We ran r²SCAN on BaAl₂Ga₂O₇ in P6₃/m and found that its mean atomic volume is 12 Å³/atom.